CoPS (Pmn2₁, No. 31), +2% uniaxial strain along [100], other dimensions held | PET-OMat-S (machine-learned potential) (remark: without LO-TO splitting) | highest phonon wavenumber at q = 0 (without LO–TO splitting) 435 cm^-1
BAl6Sb6As (R3m) | DFT (r2SCAN) (remark: without LO-TO splitting) | highest phonon wavenumber at q = 0 (without LO–TO splitting) 535 cm^-1
SrV₂PdS₈ (P-3, No. 147) | DFT (PBEsol) (remark: without LO-TO splitting) | highest phonon wavenumber at q = 0 (without LO–TO splitting) 522 cm^-1
CuGaSTe (I2₁2₁2₁, No. 24), on the lattice of CuAlSTe | DFT (r2SCAN) (remark: without LO-TO splitting) | highest phonon wavenumber at q = 0 (without LO–TO splitting) 304 cm^-1